Crystal, Case, Method, Remark, log10 of the forward rate constant from the adsorbed state (s⁻¹) at 250 °C
amorphous TiO2 surface bearing 4.1 OH groups per nm², "reaction Ru(acac)2(CO)2 → RuC12H14O6* (in which its C bonds to the surface's O; Ru(acac)2(CO)2 = bis(acetylacetonato)dicarbonylruthenium), surface cell area 1.46 nm², p = 10 Pa", transition-state theory on ωB97M-V//r²SCAN+rVV10, "r2SCAN+rVV10 missed its lab check on sticking probabilities; a lower, reacted state exists; one patch of a glass that a learned potential made; with estimated vibrations", -0.2
bare copper(111), "reaction AlMe2(OiPr) → C5H12AlO* + H* (by C-H scission; AlMe2(OiPr) = isopropoxodimethylaluminium) at a full inhibitor layer of acetylacetone (enol) (bound by Hacac → C5H7O2* + ½ H2; 2.7 per nm²), surface cell area 1.48 nm², p = 10 Pa", transition-state theory on rev-vdW-DF2//r²SCAN+rVV10, "not checked against measurements; the inhibitors move aside, over an unknown barrier; with estimated vibrations", -6.3
amorphous HfO2 with 6.7 OH per nm², "reaction C8H11O2Si* + H2O → C8H12O3Si + H* at a full inhibitor layer of trimethoxy(phenyl)silane (bound by SiPh(OMe)3 + H* → SiC8H11O2* + CH4O; 2.5 per nm²), 1.19 nm² cell, gas at 10 Pa", transition-state theory on ωB97M-V//r²SCAN+rVV10, r2SCAN+rVV10 missed its lab check on layers' densities and losses; a higher saddle may lie on the way; one patch of a glass that a learned potential made; with estimated vibrations, -2.1
OCH3-functionalized α-cristobalite SiO2(101) (4.9 groups nm⁻²), "reaction MoOCl4 → MoOCl4* (with its Mo=O added across a bond of the surface's Si, which opens), surface cell area 1.63 nm², p = 10 Pa", transition-state theory on optB88-vdW//r²SCAN+rVV10, r2SCAN+rVV10 missed its lab check on sticking probabilities; with estimated vibrations, -16.1